compound	space group	case	theory	remark	result
NaCu6Se4	R-3m	-	r²SCAN	-	lowest plasmon energy 1.11 eV; extent of the optically clear region above the plasmon energy 0.00 eV
CrN (chromium nitride)	Immm	-	r²SCAN	-	Weiss temperature -935 K
AlGe	Cm	-	r²SCAN	-	T_vis of a 10 nm film 19 %
Sr8AgN2	C2/m	-	r2SCAN+rVV10	-	density of states at the Fermi energy 0.47 per eV per atom; Sommerfeld constant without mass enhancement 12.1 mJ/(mol K²)
TiFe4Ga3	Pmmm	-	r2SCAN+SOC	-	orbital moment μL of Ti for b-axis magnetisation -0.027 Bohr magnetons; titanium orbital moment m_orb for S ∥ c -0.024 Bohr magnetons
CrFe5Ni6	C2/m	-	r2SCAN+SOC	-	m_orb(Cr) for M ∥ [302] -0.002 Bohr magnetons; orbital moment μL of Cr for b-axis magnetisation -0.003 Bohr magnetons
Cu2CdSiTeSe3	Cm	-	r²SCAN	-	root-mean-square displacement of Cu along one axis at 0 K 0.055 angstrom; root-mean-square displacement of Cd along one axis at 0 K 0.047 angstrom; root-mean-square displacement of Si along one axis at 0 K 0.049 angstrom; root-mean-square displacement of Te along one axis at 0 K 0.039 angstrom; root-mean-square displacement of Se along one axis at 0 K 0.043 angstrom
Mg4ZnO5	C2/m	Mg interstitial (Mg_i), in the growth that favours it most	r2SCAN with HSE06 band edges	further charges may be stable	defect formation energy of the +2 charge state for EF at the valence band edge -0.04 eV; defect formation energy of the +1 charge state for EF at the valence band edge 3.77 eV; defect formation energy of the 0 charge state for EF at the valence band edge 8.15 eV
P4/mmm MnPd(001) on I41/amd YSi2(001)	-	-	r2SCAN+rVV10	-	work of separation 4.16 J m⁻²; ΔΦ (MnPd relative to YSi2) 0.16 eV
RaPbSi2O6	Cmcm	at 300 K	r²SCAN	-	median group velocity vg of the heat carriers in the most thermally resistive direction 1.6 km/s
LaAuTe2	Pm	197Au nuclear gamma resonance (NGR) spectrum	r2SCAN+rVV10	-	Mössbauer quadrupole splitting of gold 5.40 mm/s; principal EFG component Vzz at the Au site 50.7 ×10²¹ V/m²; η of the EFG at Au 0.16
RhPd3Pt4	I4/mmm	-	r2SCAN+SOC	-	rhodium orbital moment m_orb for S ∥ c 0.069 Bohr magnetons; platinum orbital moment m_orb for S ∥ c 0.101 Bohr magnetons; orbital contribution to the Rh magnetic moment with spins oriented along the a axis 0.051 Bohr magnetons; orbital contribution to the Pt magnetic moment with spins oriented along the a axis 0.128 Bohr magnetons
CrGeON	P4/mmm	-	r²SCAN	-	T_vis of a 10 nm film 58 %
Fm-3m NaH(100) on P3121 AlAsO4(01-12)	-	-	r2SCAN+rVV10	-	work of separation 1.23 J m⁻²; dipole potential step across the interface -1.81 eV
Ag3WBr2Cl6	C2/m	-	r²SCAN	-	Curie point 169 K; spin wave stiffness parameter Dsw 1080 meV Å²; Aex 1.5 pJ/m
Y2IrSi3	P63/mmc	-	r²SCAN	-	principal EFG component Vzz at the Ir site 32.8 ×10²¹ V/m²; η of the EFG at Ir 0.00; magnitude of the Ir quadrupole coupling constant 648 MHz; highest nuclear quadrupole resonance frequency of iridium 324 MHz; η of the EFG at Si 0.32
Y5Ir2O12	C2/m	(001) surface, ending in YO2 over 2 O, from the bulk band edges	HSE	-	surface IP 5.01 eV
Pd(SO4)2	C2/m	at 300 K	r2SCAN+rVV10	-	median group velocity of heat-carrying phonons along the direction of highest thermal conductivity 2.8 km/s; median lifetime of heat-carrying phonons along the direction of highest thermal conductivity 4.4 ps
CoNi5	Amm2	-	r2SCAN+SOC	-	magnetocrystalline anisotropy constant 0.0083 MJ/m³; MAE 0.0005 meV per magnetic atom
TiGeO4	P21/c	substitutional Sb impurity at the Ge site (SbGe), in the growth that favours it most	r2SCAN with HSE06 band edges	further charges may be stable	defect formation energy of the +1 charge state for EF at the valence band edge -2.33 eV; defect formation energy of the 0 charge state for EF at the valence band edge 0.67 eV
Rb2Nd2NpS6	C2/m	-	r2SCAN+rVV10	-	magnitude of the Np spin magnetic moment with spin-orbit coupling, excluding 4f moments 2.77 Bohr magnetons
HgCd3S4	Pmn21	-	HSE06+SOC	-	intrinsic thermopower at 900 K with a scattering rate proportional to the density of states -966 μV K⁻¹
Y3Al3Si	Imm2	-	r²SCAN	-	magnetization M 0.00 μ_B/atom
SrCoIrO6	P312	-	r2SCAN+U	-	DOS at EF with SOC 0.20 per eV per atom
Zn(OH)2	P212121	-	r²SCAN	-	√⟨u_a²⟩ of Zn at 298 K 0.112 angstrom; root-mean-square displacement of zinc atoms along b at 298 K 0.112 angstrom; rms displacement of Zn along c at 298 K 0.108 angstrom; √⟨u_a²⟩ of O at 298 K 0.117 angstrom; root-mean-square displacement of oxygen atoms along b at 298 K 0.118 angstrom; rms displacement of O along c at 298 K 0.115 angstrom
Ba2InNbO6	Fm-3m	O vacancy	r2SCAN with HSE06 band edges	further charges may be stable	luminescence band width at 300 K for capture of a hole by the defect with charge 0 0.68 eV
Cs2CrNp2S6	C2/m	-	r2SCAN+rVV10	-	mean energy of the filled cesium 5p states measured from the valence band edge -9.40 eV; mean energy of the filled chromium 3d states measured from the valence band edge -2.80 eV; mean energy of the filled neptunium 5f states measured from the valence band edge -0.98 eV; mean energy of the filled sulfur 3p states measured from the valence band edge -3.06 eV
Zr6NbAu	I4/mmm	197Au nuclear gamma resonance (NGR) spectrum	r²SCAN	-	Mössbauer quadrupole splitting of gold 0.20 mm/s; principal EFG component Vzz at the Au site 1.86 ×10²¹ V/m²; η of the EFG at Au 0.00
MoAl5	P6322	holes	HSE06+SOC	-	S (300 K, doping 1e+20 cm⁻³) 3 μV K⁻¹
HfB12(111) on BaAgP(0001)	-	-	r2SCAN+rVV10	this method failed a lab check: work of separation	work of separation 1.14 J m⁻²
CuGaCl4	P-42c	-	r²SCAN	-	rms displacement of Cu along c at 298 K 0.185 angstrom; root-mean-square displacement of copper perpendicular to the c axis at 298 K 0.195 angstrom; rms displacement of Ga along c at 298 K 0.136 angstrom; root-mean-square displacement of gallium perpendicular to the c axis at 298 K 0.150 angstrom; rms displacement of Cl along c at 298 K 0.176 angstrom; root-mean-square displacement of chlorine perpendicular to the c axis at 298 K 0.173 angstrom
AuRhS2	R-3m	-	r²SCAN	-	principal EFG component Vzz at the Au site -48.5 ×10²¹ V/m²; η of the EFG at Au 0.00; magnitude of the Au quadrupole coupling constant 641 MHz; highest nuclear quadrupole resonance frequency of gold 321 MHz